[DFT (r2SCAN)] tetragonal CoIr (213) (space group I41/amd, tetragonal): surface energy = 2.37 J/m²
[r²SCAN+rVV10] monoclinic YBiFeMoO7 (11-1) (space group Cc, monoclinic): surface energy = 0.91 J/m²
[r²SCAN+rVV10] monoclinic Ag3CuTeS (10-3) (space group P21, monoclinic): surface energy = 0.43 J/m²
[r²SCAN+rVV10] Ni2CdPb (space group Fm-3m), (210) surface, no spin: surface energy = 0.93 J/m²
[r²SCAN+rVV10] rhombohedral Th3BiSb3 (02-21) (space group R3c, rhombohedral) (remark: may be polar): surface energy = 1.15 J/m²
[r²SCAN+rVV10] tetragonal Ca2SnS4 (110) (space group I-4, tetragonal) (remark: perhaps lowered by a distortion): surface energy = 0.35 J/m²
[DFT (r2SCAN)] MnCu2 (space group P4/nmm), (111) surface: surface energy = 1.73 J/m²
[DFT (r2SCAN)] tetragonal Ni2Pd3 (001) (space group P4/mmm, tetragonal): surface energy = 1.67 J/m²
[DFT (r2SCAN)] tetragonal CuAlBPN4 (103) (space group I-4, tetragonal): surface energy = 1.86 J/m²
[r²SCAN+rVV10] orthorhombic VSBr (013) (space group Pmmn, orthorhombic): surface energy = 0.19 J/m²
[r²SCAN+U] orthorhombic MgVSiO4 (120) (space group Imma, orthorhombic): surface energy = 1.50 J/m²
[DFT (r2SCAN)] orthorhombic TaMn2Fe6 (100) (space group Cmc21, orthorhombic): surface energy = 2.17 J/m²